Calculated properties

OH-terminated α-cristobalite SiO₂(101) with 4.9 OH nm⁻² as single silanols, reaction O-Sn(tBu)(NMe2)2* + H2O → O-Sn(tBu)(NMe2)(OH)* + HNMe2 (co-reactant's ligand exchange; following O-H* + Sn(tBu)(NMe2)3 → O-Sn(tBu)(NMe2)2* + HNMe2; the grafted Sn is bonded to one O of the surface), slab area 1.63 nm² per cell by HSE06-D3(BJ)//r2SCAN+rVV10 with a ωB97M-V cluster correction (remark: not checked against measurements) → adsorption energy before reaction (negative if bound) -0.67 eV, reaction energy (from the separated reactants to the separated products) -0.07 eV, reaction energy (from the separated reactants to the adsorbed products, before desorption) -0.64 eV, desorption energy of the gaseous product 0.57 eV